We ran DFT (PBEsol) on In2Al2P3Sb (Cm) and found that its conduction-band effective mass is 0.13 m_e.
We ran r²SCAN+rVV10 on Ge3Sb2Se3Te3 (R3m, No. 160) and found that its E_form is -0.12 eV/atom.
We ran HISS on weberite-type La3NbO7 (Pnma, No. 62) (+2.4% biaxial strain in the (100) plane) and found that its theoretical lowest direct band-gap energy E_dir is 5.235 eV.
We ran vdW-DF on ordered W0.75Mo0.25O3 (Pmmm, No. 47) (-1.6% biaxial strain in the (010) plane) and found that its E_strain is 9.673 meV per atom and its mean in-plane stress (negative in compression) is -7.096 GPa.